Simulation summary

We ran r2SCAN on C on O's site in a stack of amorphous HfO2 between TiN(001) electrodes (8.3 Å from the electrode's outer plane at interface 1, in the amorphous HfO2, at a site bonded to 3 Hf, 8.6×10¹³ per cm²) (remark: one site in one model) and found that its stable charge state for E<sub>F</sub> at the electrode Fermi level is -2 e, its ΔN<sub>Bader</sub> of the electrode due to the defect (positive for electrons gained) is -0.89, its Q<sub>Bader</sub>(C) is -1.93 e and its d<sub>min</sub> of the C atom (bond to Hf) is 2.090 Å.

We ran r2SCAN on Al on Hf's site in a stack of amorphous HfO2 and amorphous SiO2 between TiN(001) electrodes with 1.7 more O per nm² (5.8 Å from the electrode's outer plane at interface 1 (with the amorphous HfO2), in the amorphous HfO2, at a site bonded to 7 O, 8.6×10¹³ per cm²) (remark: one site in one model) and found that its stable charge state for E<sub>F</sub> at the electrode Fermi level is -1 e, its ΔN<sub>Bader</sub> of the electrode due to the defect (positive for electrons gained) is -0.41, its Q<sub>Bader</sub>(Al) is 2.57 e and its d<sub>min</sub> of the Al atom (bond to O) is 1.770 Å.